Simulation summary

According to harmonic transition-state theory on optB88-vdW//rev-vdW-DF2, the reaction Al(C2H5)I2* → AlI2* + C2H5* on Al-terminated D023-ZrAl3(110) (remark: the same calculation in rev-vdW-DF2 missed its lab check on barriers; the saddle has no imaginary mode on a rigid slab) has a log10 of the forward rate constant in s⁻¹ at 200 °C of 9.7, a log10 of the forward rate constant in s⁻¹ at 300 °C of 10.2, a log10 of the forward rate constant in s⁻¹ at 400 °C of 10.5, a base-10 logarithm of the per-site reverse rate constant in s⁻¹ at 300 °C and unit coverages of 10.6 and a log10 of the reaction probability per gas-surface collision at 300 °C of 0.0.

According to harmonic transition-state theory on optB88-vdW//rev-vdW-DF2, the reaction AlH3(N(CH3)3)* → AlH2(N(CH3)3)* + H* on Al/Ir-terminated IrAl(110) precovered with 3.9 Al per nm² (in-plane cell area 1.02 nm²) (remark: the same calculation in rev-vdW-DF2 missed its lab check on clean surfaces' barriers; the surface itself rearranges; the barrier may be far too high, as the path may not begin at the reactant's lowest pose; the saddle has no imaginary mode on a rigid slab; an earlier saddle may be higher; may be too fast, as any rise to the separated fragments isn't counted) has a log10 of the forward rate constant in s⁻¹ at 200 °C of 11.3, a log10 of the forward rate constant in s⁻¹ at 300 °C of 11.8 and a log10 of the forward rate constant in s⁻¹ at 400 °C of 12.1.

According to harmonic transition-state theory on rev-vdW-DF2, aluminum-assisted abstraction MoOCl3* + Al* → MoOCl2* + AlCl* on Mo(110) precovered with 14.3 Al per nm² (in-plane cell area 1.12 nm²) (remark: this method missed its lab check on clean surfaces' barriers; it may split as it lands; may be too fast, as any rise to the separated fragments isn't counted) has a log₁₀(k_1/s⁻¹), forward step, per site with θ = 1 for each adsorbed reactant, T = 200 °C of 5.8, a log₁₀(k_1/s⁻¹), forward step, per site with θ = 1 for each adsorbed reactant, T = 300 °C of 7.1 and a log₁₀(k_1/s⁻¹), forward step, per site with θ = 1 for each adsorbed reactant, T = 400 °C of 8.1.

According to harmonic transition-state theory on rev-vdW-DF2, the reaction Ni(acac)2* + O* → Ni(acac)* + CH3C(O)2CHC(CH3)O* on Ni(111) (acac: acetylacetonate) (remark: this method missed its lab check on barriers) has a log₁₀(k_1/s⁻¹), forward step, per site with θ = 1 for each adsorbed reactant, T = 200 °C of -5.3, a log₁₀(k_1/s⁻¹), forward step, per site with θ = 1 for each adsorbed reactant, T = 300 °C of -1.9, a log₁₀(k_1/s⁻¹), forward step, per site with θ = 1 for each adsorbed reactant, T = 400 °C of 0.5 and a base-10 logarithm of the per-site reverse rate constant in s⁻¹ at 300 °C and unit coverages of 8.7.

According to harmonic transition-state theory on r2SCAN+rVV10//rev-vdW-DF2, the reaction Cu(hfac)(vtms)* → Cu(hfac)* + vtms* on Al-terminated θ-CuAl2(001) precovered with 13.7 H per nm² (1.83 nm² cell, hfac: hexafluoroacetylacetonate, vtms: vinyltrimethylsilane, SiC5H12) (remark: the same calculation in rev-vdW-DF2 missed its lab check on clean surfaces' barriers; the surface itself rearranges; the layer rearranges into a higher form than its reference, and a lower one may exist; it may split as it lands; the barrier may be far too high, as the path may not begin at the reactant's lowest pose; the saddle has no imaginary mode on a rigid slab; may include a further rebuilding of the surface; may be too fast, as any rise to the separated fragments isn't counted; further bonds break past the saddle) has a log10 of the forward rate constant in s⁻¹ at 200 °C of -0.5, a log10 of the forward rate constant in s⁻¹ at 300 °C of 1.8 and a log10 of the forward rate constant in s⁻¹ at 400 °C of 3.4.

According to harmonic transition-state theory on optB88-vdW//rev-vdW-DF2, Si3H8* → SiH3SiH2SiH2* + H* on CoSi(100) (Co/Si-terminated) with 2.6 nm⁻² of preadsorbed acetylacetonate (1.56 nm² cell, acac: acetylacetonate) (remark: the same calculation in rev-vdW-DF2 missed its lab check on clean surfaces' barriers; an adsorbate has partly split; it may split as it lands) has a log10 of the forward rate constant in s⁻¹ at 200 °C of 7.6, a log10 of the forward rate constant in s⁻¹ at 300 °C of 8.7 and a log10 of the forward rate constant in s⁻¹ at 400 °C of 9.4.

At the harmonic transition-state theory on r2SCAN+rVV10//rev-vdW-DF2 level, NH3* dissociation to NH2* + H* on NH/Rh(211) with 9.4 NH species/nm² (in-plane cell area 1.07 nm²) (remark: the same calculation in rev-vdW-DF2 missed its lab check on clean surfaces' barriers; the slab's lower magnetic state isn't used) shows a log10 of the forward rate constant in s⁻¹ at 200 °C of 0.5, a log10 of the forward rate constant in s⁻¹ at 300 °C of 2.4, a log10 of the forward rate constant in s⁻¹ at 400 °C of 3.8, a base-10 logarithm of the per-site reverse rate constant in s⁻¹ at 300 °C and unit coverages of 1.1 and a log₁₀ of the reaction probability per gas-surface collision at 300 °C, without blocking by the layer of -8.3.

According to harmonic transition-state theory on rev-vdW-DF2, WCl5* + AlH3Cl* → WHCl5* + AlH2Cl* on W(110) (remark: this method missed its lab check on barriers; the path's real top is probably higher; only an estimate, as no saddle converged) has a log₁₀(k_1/s⁻¹), forward step, per site with θ = 1 for each adsorbed reactant, T = 200 °C of 1.3, a log₁₀(k_1/s⁻¹), forward step, per site with θ = 1 for each adsorbed reactant, T = 300 °C of 3.4 and a log₁₀(k_1/s⁻¹), forward step, per site with θ = 1 for each adsorbed reactant, T = 400 °C of 4.8.

According to harmonic transition-state theory on optB88-vdW//rev-vdW-DF2, the reaction HCOOH* → COOH* + H* on Ru(10-15) precovered with 1.2 dmbd per nm² (1.69 nm² cell, dmbd: 2,3-dimethylbutadiene) (remark: the same calculation in rev-vdW-DF2 missed its lab check on clean surfaces' barriers; an adsorbed state may be short-lived) has a log10 of the forward rate constant in s⁻¹ at 200 °C of 8.9, a log10 of the forward rate constant in s⁻¹ at 300 °C of 9.6 and a log10 of the forward rate constant in s⁻¹ at 400 °C of 10.1.

At the harmonic transition-state theory on optB88-vdW//rev-vdW-DF2 level, the reaction Ru(chd)(CO)* → Ru(chd)* + CO* on Al/Ru-terminated RuAl(110) (chd: 1,3-cyclohexadiene) (remark: the same calculation in rev-vdW-DF2 missed its lab check on barriers) shows a log10 of the forward rate constant in s⁻¹ at 200 °C of 10.3, a log10 of the forward rate constant in s⁻¹ at 300 °C of 10.9, a log10 of the forward rate constant in s⁻¹ at 400 °C of 11.3 and a base-10 logarithm of the per-site reverse rate constant in s⁻¹ at 300 °C and unit coverages of 7.8.

According to harmonic transition-state theory on optB88-vdW//rev-vdW-DF2, the reaction Ti(cyclo[CCHCHCHCH])Cl3* → TiCl3* + cyclo[CCHCHCHCH]* on Si-terminated C49-TiSi2(021) (axes a < c < b) (remark: the same calculation in rev-vdW-DF2 missed its lab check on barriers; the saddle has no imaginary mode on a rigid slab; a much lower path may exist; DFT didn't follow the whole path) has a log10 of the forward rate constant in s⁻¹ at 200 °C of 0.9, a log10 of the forward rate constant in s⁻¹ at 300 °C of 3.0 and a log10 of the forward rate constant in s⁻¹ at 400 °C of 4.5.

At the harmonic transition-state theory on optB88-vdW//rev-vdW-DF2 level, Ni(CO)3* → Ni(CO)2* + CO* on Al-terminated Ni2Al3(10-11) (remark: the same calculation in rev-vdW-DF2 missed its lab check on barriers; a bond is so stretched that an adsorbate may be little more than its pieces) shows a log10 of the forward rate constant in s⁻¹ at 200 °C of 10.1, a log10 of the forward rate constant in s⁻¹ at 300 °C of 10.6 and a log10 of the forward rate constant in s⁻¹ at 400 °C of 10.9.